First-principles data

Formula	Space group	System	Functional	Remark	Result
In2PdZr(110) surface	No. 123	4.5 Å film	DFT (r2SCAN)	-	WF 4.21 eV
monoclinic VTe2	No. 12	-	DFT-LDA	doubtful: it includes the strain energy of another functional's geometry	enthalpy of formation -0.27 eV/atom
Ga7Te10	R32	-	evGW0@r2SCAN	-	calculated largest eigenvalue gap in the neighborhood of the Fermi level 1.829 eV; calculated ε(lowest unoccupied) − ε(highest occupied) 1.829 eV
CuScOS(101) surface	No. 129	16.5 Å film	DFT (PBEsol)	-	surface formation energy 0.51 J/m²
InIr8(100) surface	No. 139	8.2 Å film	r2SCAN+SOC	-	calculated electronic band gap 0.00 eV
B2 MnNi	-	Pb-on-Mn substitution, 1 in 16	vdW-DF-cx	-	density of states N(E) averaged over approximately EF ± 0.4 eV 0.770 states/eV per atom; spin polarization P close to the Fermi level -40.20 %; total spin moment per cell 65.29 μ_B; highest spin magnetic moment among all atomic sites 3.639 μ_B
W3MoS7Se	Pm	neutral Se interstitial, 24-atom cell	hybrid DFT (HSE06)	doubtful: the cells may differ in a second way, such as a distortion that only some of them made, so their differences needn't come from the stated change	calculated largest eigenvalue gap in the neighborhood of the Fermi level 0.799 eV; calculated ε(lowest unoccupied) − ε(highest occupied) 0.799 eV
Ru2Ti3(101) surface	No. 123	9.0 Å film	DFT-LDA	-	density of states N(E) averaged over approximately EF ± 0.2 eV 0.864 states/eV per atom